First-principles data

HSE06 hybrid DFT run on monoclinic HfO2 (P21/c), W on Hf's site next to a vacancy of O, charge +1, spin 1/2, on the O site with 4 Hf at a mean 2.20 Å, about C1 symmetry, nucleus: W with 6 O at 1.94 to 2.21 Å, part of the defect and with the most spin (remark: transition-metal guests' couplings missed their lab check; much of the isotropic part may be the PAW potential's error; the PAW potential made test molecules' isotropic parts too large; the orbital term is left out, and may be large; the isotropic part lacks core polarization; in a test radical the isotropic part was over 25% off the all-electron value) finished: isotropic hyperfine parameter a for ¹⁸³W = -145 MHz